Computed values

rock-salt lead selenide (Fm-3m), (001) face, 18.5 Å thick film by SCAN => ionization potential 4.63 eV
LaSO (Cmce), (110) face, 8.0 Å thick film by BLYP+D3(BJ) => ionization potential 3.30 eV
InGaAlN3 (P21), (001) face, 14.7 Å thick film by rVV10 => ionization potential 6.29 eV
α-quartz germanium dioxide (P3221), (0001) face, 7.6 Å thick film by DFT-PBEsol => ionization potential 8.23 eV
ordered Cd0.5Hg0.5Te (R3m), (11-20) face, 6.9 Å thick film by PBE+D3(BJ) => ionization potential 4.93 eV
WMo2S6 (Cm), freestanding sheet, 4L by optB88-vdW (remark: doubtful) => ionization potential 5.27 eV
AlN, (0001) film, about 15 Å thick by HSE06@PBE => ionization potential 6.03 eV
HfSSe (P3m1), freestanding sheet, 2L by DFT (LDA) => ionization potential 5.89 eV
PbBr2 (lead bromide) (P63mc), freestanding sheet, 2L by HSE06@PBE => ionization potential 7.54 eV
YNbO4 (yttrium niobate) (P2/c), (001) face, 5.3 Å thick film by DFT (LDA) => ionization potential 7.43 eV
PbCdTe2 (R-3m), (11-20) face, 4.4 Å thick film by WC => ionization potential 4.87 eV
In2GaPAs2 (P3m1), (11-20) surface, 8.4 Å film by DFT-HSE06 => ionization potential 5.48 eV
1T-HfSe2 (P-3m1), sheet, 3 layers by PBE+D3(BJ) => ionization potential 5.43 eV
Zn2GeO4 (zinc germanate) (I-42d), (110) face, 7.6 Å thick film by DFT-PBEsol => ionization potential 7.48 eV
InGa2As2Sb (P3m1), (11-20) face, 6.4 Å thick film by DFT-PBE => ionization potential 4.89 eV
BiSbSeTe2, freestanding sheet by DFT-PBE => ionization potential 5.20 eV